According to HSE06, N on O's site in anatase TiO2 (I41/amd) (net spin 1 μB at charge +6 and 0 μB at charge +5, in a metastable form at charge +5) (remark: it has rearranged away from the named sites; one charge is never the lowest (negative U); an unsure charge correction; from an extrapolated curve; such barriers missed their lab check, and real ones can be far lower) has a classical capture barrier from the configuration-coordinate curves (electron capture at charge +6) of 0.00 eV.
According to rev-vdW-DF2, atomic P on the TiN(100) surface (lowest-energy site at a coverage of 1.4 P/nm²) (remark: this method missed its lab check on pure metals) has an adsorption energy (P taken from gaseous PH3 minus 3/2 H2, negative if exothermic) of -0.24 eV.
According to r²SCAN, an O atom (neighbours Ga at 1.90 Å (which has 4 O), In at 2.09 Å (5 O), In at 2.22 Å (6 O), In at 2.43 Å (6 O); 2.0 Å from the defect) at an O vacancy (charge +2; the missing O was bonded to 2 In and 1 Ga; nearest metals Ga at 1.7 Å, In at 2.1 Å, In at 2.3 Å, In at 3.2 Å and Ga at 3.3 Å) in amorphous InGaZnO_x (In/Ga/Zn molar ratio 3/1/1) (remark: not checked against measurements; a learned potential made the glass; without the cell's charged background, about 0.2 eV higher per unit of positive charge; with the core hole its sign may differ) has an initial-state O 1s binding-energy shift (relative to its element's mean in the defect-free film) of 0.80 eV and an initial-state O 1s binding-energy shift (relative to the same atom without the defect) of 1.45 eV.
At the HSE06 level, Co on Al's site in Al7BN8 (Cm) (an ordered alloy, on the 4b site with 4 N neighbours at a mean 1.90 Å) (remark: less sure for a partly filled d or f shell; the host's gap may be too narrow; this method missed its lab check) shows a transition level above valence band (+3/+2) of 0.46 eV, a transition level below conduction band (+3/+2) of 4.59 eV, a transition level above valence band (+2/0) of 1.01 eV, a transition level below conduction band (+2/0) of 4.03 eV, a transition level above valence band (0/-1) of 1.94 eV and a transition level below conduction band (0/-1) of 3.10 eV.
According to r²SCAN+rVV10, Fe_6 cluster adsorbed on Ta(110) (lowest-energy geometry found, no chemical reaction with the support) (remark: this method missed its lab check) has a binding energy per atom against isolated adatoms (positive if bound) of 0.22 eV, an energy to detach one atom as an isolated adatom of 0.31 eV, an energy per atom relative to the bulk metal of 0.30 eV, a binding energy per atom against free atoms (positive if bound) of 4.58 eV, an energy to split into adsorbed clusters of 4 and 2 atoms of 0.43 eV and an energy to split into adsorbed clusters of 3 and 3 atoms of 0.33 eV.
According to LAK on r²SCAN geometries, a Ga atom (bonded to 5 O at 1.90 to 1.96 Å) in gallium zinc oxide (amorphous, 5 Ga per 1 Zn) (undefected host, quenched structure no. 3) (remark: such values missed their lab check; a learned potential made the glass) has a quadrupole coupling C_Q of ⁷¹Ga of 19.1 MHz.
At the rev-vdW-DF2 level, WF6(a) + AlH3(a) → WF5(a) + AlH3F(a) on a W(110) surface (remark: this method missed its lab check; an adsorbed state has a lower form, perhaps behind a barrier; the path may rise further; only an estimate, as no saddle converged) shows an activation barrier from the separately adsorbed reactants of 0.22 eV.
At the r²SCAN level, the 11 O atoms (those within 4 Å of the defect) at an O vacancy with one H 3.0 Å away (charge -1; as H on metal; the missing O was bonded to 2 In and 1 Zn; the metals nearest to the vacant site are In at 1.4 Å, In at 2.4 Å, Zn at 2.6 Å, Ga at 3.1 Å and In at 3.7 Å) in low-density non-crystalline InGaZnO4 (mass density 4.75 g/cm³) (remark: not checked against measurements; a learned potential made the glass; metals trap two of the electrons, and in HSE06 such forms are almost never as stable as charge +1; without the cell's charged background, about 0.2 eV higher per unit of positive charge) shows a mean initial-state O 1s binding-energy shift (relative to the same atoms without the defect) of -0.30 eV.